CaFe₂Al₃ (No. 63), V_Al⁰ (7-fold site), 24-atom cell | WC | mean density of states in a window of roughly ±0.4 eV centred on EF 0.770 states/eV per atom | spin polarisation near the Fermi level -31.25 % | cell spin magnetic moment 13.21 μ_B | highest spin magnetic moment among all atomic sites 2.000 μ_B
Sc₂Ga₂GeO₈ (No. 12), Sc_Ga⁰, 26-atom cell, from the pure elements | r2SCAN+D3(BJ)-ATM | defect formation enthalpy ΔHf -4.2 eV
SrZnB2O5 (C2), neutral B interstitial, 27-atom cell, from the pure elements | DFT-r2SCAN | defect formation enthalpy ΔHf 3.2 eV
Ga2S2Te (R-3m), sheet, 2 layers | r2SCAN-L | work function 5.3 eV